Q: What does r2SCAN+rVV10 with HSE06 band edges give for Fd-3m ZnAl2O4(110) on F-43m NbFeSb(110)?
A: The barrier height for holes going from ZnAl2O4 to NbFeSb is -3.36 eV and the barrier height for electrons going from NbFeSb to ZnAl2O4 is 1.42 eV.

Q: What does r2SCAN+rVV10 give for the Pm-3m KTaO3 (100)/Fm-3m CaS (100) interface?
A: The work of separation (WoS) is 0.473 J m-2, the minimum interfacial distance is 2.50 Å and the interface dipole is -1.89 eV.